First-principles data

r²SCAN+rVV10 gives BaSrZnSe3 in Pnma an electron occupation of the 5p subshell per barium atom of 6.0, a centroid of the occupied Ba 5p PDOS (E_VBM = 0) of -12.07 eV, an electron occupation of the 3d subshell per zinc atom of 10, a centroid of the occupied Zn 3d PDOS (E_VBM = 0) of -6.33 eV, an electron occupation of the 4p subshell per selenium atom of 5.4 and a centroid of the occupied Se 4p PDOS (E_VBM = 0) of -1.53 eV. r²SCAN+rVV10 predicts that C15H16N2O3S in P-1 has an electron occupation of the 2p subshell per carbon atom of 2.8, a centroid of the occupied C 2p PDOS (E_VBM = 0) of -4.98 eV, an electron occupation of the 1s subshell per hydrogen atom of 0.7, a centroid of the occupied H 1s PDOS (E_VBM = 0) of -5.94 eV, an electron occupation of the 2p subshell per oxygen atom of 4.8 and a centroid of the occupied O 2p PDOS (E_VBM = 0) of -4.06 eV. DFT (r2SCAN) gives LaCuAl4 in Cmcm an electron occupation of the 3p subshell per aluminum atom of 2.1 and an occupied Al 3p band centre relative to EF of -3.46 eV. DFT (r2SCAN) predicts that ordered TiSb0.5P0.5 in R3m has an electron occupation of the 3d subshell per titanium atom of 3.0, an occupied Ti 3d band centre relative to EF of -2.22 eV, an electron occupation of the 5s subshell per antimony atom of 1.6, an occupied Sb 5s band centre relative to EF of -9.74 eV, an electron occupation of the 5p subshell per antimony atom of 3.6 and an occupied Sb 5p band centre relative to EF of -3.09 eV. r²SCAN+rVV10 gives C15H11NOS2 in P-1 an electron occupation of the 2p subshell per nitrogen atom of 3.5, a centroid of the occupied N 2p PDOS (E_VBM = 0) of -3.86 eV, an electron occupation of the 3p subshell per sulfur atom of 3.8 and a centroid of the occupied S 3p PDOS (E_VBM = 0) of -3.10 eV. DFT (r2SCAN) predicts that Ga2InSc6 in Immm has an electron occupation of the 4s subshell per gallium atom of 1.2, an occupied Ga 4s band centre relative to EF of -6.61 eV, an electron occupation of the 4p subshell per gallium atom of 2.8 and an occupied Ga 4p band centre relative to EF of -2.13 eV. r²SCAN+U predicts that Yb2Co(SO4)2(TeO3)2 in P-1 has an electron occupation of the 5d subshell per ytterbium atom of 1.2, a centroid of the occupied Yb 5d PDOS (E_VBM = 0) of -4.34 eV, an electron occupation of the 4f subshell per ytterbium atom of 13, a centroid of the occupied Yb 4f PDOS (E_VBM = 0) of -1.95 eV, an electron occupation of the 3d subshell per cobalt atom of 7.2 and a centroid of the occupied Co 3d PDOS (E_VBM = 0) of -2.30 eV. DFT (r2SCAN) gives Zn2RbAsH2 in Cmcm an electron occupation of the 4p subshell per rubidium atom of 6.0, a centroid of the occupied Rb 4p PDOS (E_VBM = 0) of -11.44 eV, an electron occupation of the 3d subshell per zinc atom of 10, a centroid of the occupied Zn 3d PDOS (E_VBM = 0) of -7.07 eV, an electron occupation of the 4s subshell per arsenic atom of 1.8 and a centroid of the occupied As 4s PDOS (E_VBM = 0) of -9.63 eV. DFT (r2SCAN) gives Zr5SnGe2 in I4/mcm an electron occupation of the 4d subshell per zirconium atom of 3.1, an occupied Zr 4d band centre relative to EF of -1.55 eV, an electron occupation of the 5s subshell per tin atom of 1.3, an occupied Sn 5s band centre relative to EF of -7.88 eV, an electron occupation of the 5p subshell per tin atom of 3.1 and an occupied Sn 5p band centre relative to EF of -2.51 eV. DFT (r2SCAN) gives Zn6Zr3Sc in P21/m an electron occupation of the 3d subshell per scandium atom of 2.3, an occupied Sc 3d band centre relative to EF of -1.68 eV, an electron occupation of the 4d subshell per zirconium atom of 3.6, an occupied Zr 4d band centre relative to EF of -1.72 eV, an electron occupation of the 3d subshell per zinc atom of 9.9 and an occupied Zn 3d band centre relative to EF of -7.37 eV. DFT (r2SCAN) gives Ni3CoMn4Ge4 in Pm an electron occupation of the 3d subshell per manganese atom of 5.6, an occupied Mn 3d band centre relative to EF of -3.13 eV, an electron occupation of the 3d subshell per cobalt atom of 8.0, an occupied Co 3d band centre relative to EF of -2.11 eV, an electron occupation of the 3d subshell per nickel atom of 8.9 and an occupied Ni 3d band centre relative to EF of -2.35 eV. DFT (r2SCAN) predicts that alpha-NaNH2 in Fddd has an electron occupation of the 2p subshell per nitrogen atom of 4.5, a centroid of the occupied N 2p PDOS (E_VBM = 0) of -2.48 eV, an electron occupation of the 1s subshell per hydrogen atom of 0.4 and a centroid of the occupied H 1s PDOS (E_VBM = 0) of -5.55 eV. DFT (r2SCAN) predicts that GaPd2La2 in P4/mbm has an electron occupation of the 4s subshell per gallium atom of 1.3, an occupied Ga 4s band centre relative to EF of -5.88 eV, an electron occupation of the 4p subshell per gallium atom of 2.0 and an occupied Ga 4p band centre relative to EF of -1.71 eV. DFT (r2SCAN) gives Y2Rh3PtIn2 in P3m1 an electron occupation of the 5s subshell per indium atom of 1.2, an occupied In 5s band centre relative to EF of -6.11 eV, an electron occupation of the 5p subshell per indium atom of 2.0 and an occupied In 5p band centre relative to EF of -3.07 eV. DFT (r2SCAN) predicts that SnPt6La2B in R-3m has an electron occupation of the 5d subshell per lanthanum atom of 2.0, an occupied La 5d band centre relative to EF of -3.35 eV, an electron occupation of the 4f subshell per lanthanum atom of 0.2, an occupied La 4f band centre relative to EF of -2.79 eV, an electron occupation of the 5d subshell per platinum atom of 8.9 and an occupied Pt 5d band centre relative to EF of -3.69 eV. DFT (r2SCAN) gives Co4Mn3Ge in I4/mmm an electron occupation of the 4p subshell per germanium atom of 3.3 and an occupied Ge 4p band centre relative to EF of -4.43 eV. DFT (r2SCAN) gives HfCu3S4 in Amm2 an electron occupation of the 3d subshell per copper atom of 9.6, an occupied Cu 3d band centre relative to EF of -2.22 eV, an electron occupation of the 5d subshell per hafnium atom of 2.7, an electron occupation of the 3p subshell per sulfur atom of 4.8 and an occupied S 3p band centre relative to EF of -3.75 eV. r²SCAN+rVV10 gives Cs2Se5 in C2/m an electron occupation of the 5p subshell per cesium atom of 6.0, a centroid of the occupied Cs 5p PDOS (E_VBM = 0) of -8.48 eV, an electron occupation of the 4p subshell per selenium atom of 4.4 and a centroid of the occupied Se 4p PDOS (E_VBM = 0) of -2.70 eV. r²SCAN+rVV10 gives C4H18Cl2CuN10O2 in P-1 an electron occupation of the 2p subshell per nitrogen atom of 3.9, a centroid of the occupied N 2p PDOS (E_VBM = 0) of -5.63 eV, an electron occupation of the 1s subshell per hydrogen atom of 0.4, a centroid of the occupied H 1s PDOS (E_VBM = 0) of -8.29 eV, an electron occupation of the 3p subshell per chlorine atom of 5.7 and a centroid of the occupied Cl 3p PDOS (E_VBM = 0) of -2.10 eV. r²SCAN+rVV10 gives C6H13NO4 in P2/c an electron occupation of the 2p subshell per carbon atom of 2.7, a centroid of the occupied C 2p PDOS (E_VBM = 0) of -5.47 eV, an electron occupation of the 1s subshell per hydrogen atom of 0.6, a centroid of the occupied H 1s PDOS (E_VBM = 0) of -5.57 eV, an electron occupation of the 2p subshell per oxygen atom of 4.7 and a centroid of the occupied O 2p PDOS (E_VBM = 0) of -3.56 eV. DFT (r2SCAN) gives SmTaO4 (samarium tantalate) in C2/c an electron occupation of the 5d subshell per samarium atom of 1.1, a centroid of the occupied Sm 5d PDOS (E_VBM = 0) of -2.80 eV, an electron occupation of the 5d subshell per tantalum atom of 2.4, a centroid of the occupied Ta 5d PDOS (E_VBM = 0) of -3.35 eV, an electron occupation of the 2p subshell per oxygen atom of 4.9 and a centroid of the occupied O 2p PDOS (E_VBM = 0) of -2.07 eV. DFT (r2SCAN) gives ScNi2B2C in I4/mmm an electron occupation of the 2p subshell per carbon atom of 3.5 and an occupied C 2p band centre relative to EF of -5.28 eV. DFT (r2SCAN) predicts that Al2CuZr8 in P4/mmm has an electron occupation of the 4d subshell per zirconium atom of 3.1, an occupied Zr 4d band centre relative to EF of -1.49 eV, an electron occupation of the 3d subshell per copper atom of 9.6, an occupied Cu 3d band centre relative to EF of -3.63 eV, an electron occupation of the 3p subshell per aluminum atom of 2.4 and an occupied Al 3p band centre relative to EF of -2.25 eV. r²SCAN+rVV10 gives Bi3InPt4Sr2 in P-4m2 an electron occupation of the 5d subshell per platinum atom of 9.2, an occupied Pt 5d band centre relative to EF of -3.23 eV, an electron occupation of the 5s subshell per indium atom of 1.4, an occupied In 5s band centre relative to EF of -5.83 eV, an electron occupation of the 5p subshell per indium atom of 2.2 and an occupied In 5p band centre relative to EF of -3.05 eV.